LiBa3Ta2O9 (space group P-3m1, #164), Zr_{Ta}, substitution level 1/6 by r2SCAN => density of states within about 0.4 eV of the Fermi level 0.691 states/eV per atom
Sr3CaAl8 (space group P3m1, #156) by r2SCAN => density of states within about 0.4 eV of the Fermi level 0.451 states/eV per atom